First-principles data

- InGaP (68.75% In)–In$_{0.0625}$Al$_{0.9375}$As$_{0.875}$Sb$_{0.125}$ heterointerface grown on GaAs$_{0.8125}$P$_{0.1875}$(001): HSE06+SOC electron barrier from the first layer into the second 0.059 eV, hole barrier from the first layer into the second -0.230 eV, calculated first layer's gap 1.687 eV, calculated second layer's gap 1.515 eV